- Ge2SiO6 (Ibam): DFT-r2SCAN energy offset between the first and second valence bands 0.13 eV
- Cu5Sn4 (P21/c): DFT-r2SCAN DOS at the Fermi level (SOC included) 0.32 per eV per atom